| Crystal | Case | Functional | Remark | Result |
|---|---|---|---|---|
| 5-atom Sb cluster on the bare RuO<sub>2</sub>(110) surface | lowest flat-lying form | GGA-PBEsol | the slab's magnetism may be an artefact | smallest Sb-Sb separation within the cluster 2.95 Å; shortest bond length to surface O 2.04 Å; cluster charge by Bader (QTAIM) partitioning 3.20 e; Hirshfeld-partitioned net spin moment on the supported cluster 0.0 Bohr magnetons; binding energy of the cluster to the surface, relative to the free cluster in the same frozen geometry (positive if bound) 11.64 eV |
| a 6-atom Sb cluster on Ru(0001), with a full layer of H in fcc hollows | lowest heaped or upright form | r2SCAN+rVV10 | - | smallest Sb-Sb separation within the cluster 2.90 Å; shortest bond length to surface H 2.61 Å; cluster charge by Bader (QTAIM) partitioning 1.30 e; Hirshfeld-partitioned net spin moment on the supported cluster 0.0 Bohr magnetons; binding energy of the cluster to the surface, relative to the free cluster in the same frozen geometry (positive if bound) 7.69 eV |
| Sb_5 cluster on TiN(111) with O at 100% of the next-layer N sites | lowest flat-lying form | r2SCAN+rVV10 | an idealized termination; the flat form isn't level | smallest Sb-Sb separation within the cluster 2.69 Å; shortest bond length to surface O 2.07 Å; cluster charge by Bader (QTAIM) partitioning 1.68 e; Hirshfeld-partitioned net spin moment on the supported cluster 0.2 Bohr magnetons; binding energy of the cluster to the surface, relative to the free cluster in the same frozen geometry (positive if bound) 1.37 eV |